First-principles data

According to DFT (r2SCAN), KNaGe₂H₆ (Pm) has an ε(0) of 9.
According to DFT (PBEsol), Mg₂SnSiN₄ (I4̄2m) has an ε(0) of 10.
At the DFT (PBEsol) level, BaB2SiS6 (P1) shows an ε(0) of 11.
According to DFT (r2SCAN), Mg2Zn3O5 (R3m) has an ε(0) of 7.
At the DFT (r2SCAN) level, diarsenic trioxide (P31c) (at a pressure of 2.5 GPa) shows an ε(0) of 10. Measurements on As2O3 (senarmontite type, Fd-3m) at ambient pressure find a static permittivity of 3.3.
At the DFT (PBEsol) level, KAuC₂ (P4₂/mmc) (-2.4% biaxial strain parallel to (001)) shows an ε(0) of 9.
At the DFT (r2SCAN) level, Be₂Sn₂P₃As (C2) (+2.4% equibiaxial strain in (001), other strain components zero) (remark: doubtful) shows an ε(0) of 12.
According to DFT (r2SCAN), Na₂TiSe₃ (Imm2) has an ε(0) of 7.
At the DFT (PBEsol) level, Rb2TiBr2Cl4 (I4/mmm) shows an ε(0) of 9.
At the DFT (r2SCAN) level, SrCaAl₂Si₂O₈F₂ (C2) (-1.5% biaxial strain parallel to (010)) shows an ε(0) of 9.
According to DFT (r2SCAN), CsCdTlCl6 (P312) (+1.5% biaxial strain in the (0001) plane) has an ε(0) of 7.
At the DFT (r2SCAN) level, orthorhombic AgCNS (-1% biaxial strain parallel to (001)) shows an ε(0) of 8.
According to DFT (r2SCAN), Mg₂CdZnTe₄ (Cm) (+0.75% [010] uniaxial strain) has an ε(0) of 9.
According to DFT (r2SCAN), NaLu₂NbO₆ (R3) has an ε(0) of 15.
At the DFT (PBEsol) level, Ti2Pd2GeSi (R3m) (+2.4% biaxial strain in the (0001) plane, other dimensions held) (remark: doubtful) shows an ε(0) of 28.
According to DFT (r2SCAN), RbKCaH₄ (I4mm) has an ε(0) of 11.
At the DFT (PBEsol) level, GeSi6C7 (R3m) shows an ε(0) of 11.
According to DFT (r2SCAN), Mg₂ZnCdSe₄ (Cm) has an ε(0) of 8.
At the DFT (r2SCAN) level, MgZn₅SSe₅ (Pm) shows an ε(0) of 9.
According to r2SCAN+D3(BJ), Ca2CO4 (Pnma) has an ε(0) of 9.
According to DFT (r2SCAN), BaLa₂SnO₆ (R3) has an ε(0) of 18.
At the r2SCAN+D3(BJ)-ATM level, calcium dioxide (Pna2₁) (-2% biaxial strain parallel to (001)) shows an ε(0) of 9.
According to r2SCAN+D3(BJ)-ATM, NaLiNb2O6 (R3) has an ε(0) of 18.
At the DFT (PBEsol) level, AcGaF6 (R-3m) shows an ε(0) of 15.